Calculated properties

According to PBE0-D4//rev-vdW-DF2, solid Fe(C8H7F3NOS)2(OtBu) (C8H7F3NOS has SMILES Cc1nc(C=C([O-])C(F)(F)F)sc1C) (molecular solid crystallizing in P-1, primitive cell containing 2 formula units) (remark: the same calculation in rev-vdW-DF2 missed its lab check on differences between like compounds) has a sublimation enthalpy at 298 K of 154.9 kJ/mol. At the r2SCAN-D4//rev-vdW-DF2 level, solid Os(C7H10)(C6H6) (C7H10 has SMILES CC1=CCCC=C1) (molecular crystal, space group P212121, 4 formula units per primitive cell, hypothetical crystal structure derived from that of the Ru analogue) (remark: the same calculation in rev-vdW-DF2 missed its lab check on differences between like compounds) shows a sublimation enthalpy at 298 K of 87.9 kJ/mol. At the rev-vdW-DF2 level, the sublimation 1/2 Al2(NHtBu)2(NMe2)4(s) → AlC8H22N3(g) (molecular solid crystallizing in P21/c, primitive cell containing 2 formula units) (remark: this method missed its lab check on differences between like compounds; this functional's sublimation energies depend on the pseudopotentials) shows a sublimation enthalpy at 298 K of 183.4 kJ/mol.